First-principles data

We ran OFR2 on LaAuSn (P6_3mc) ((0001)-plane biaxial strain: +1%) and found that its volume is 25.7 Å³/atom.